| formula | space group | theory | remark | formation energy [eV/atom] |
|---|---|---|---|---|
| rhombohedral Al2In3P5 | R3m, #160 | r²SCAN+rVV10 | doubtful: it includes the strain energy of another functional's geometry | -0.47 |